{"compound": "tetragonal BeCo₄Fe₂As", "space_group": "P4/mmm", "method": "r2SCAN", "enthalpy of formation [eV per atom]": -0.16}
{"compound": "YNi5Ge2Si", "space_group": "Cmcm", "method": "r2SCAN", "enthalpy of formation [eV per atom]": -0.54}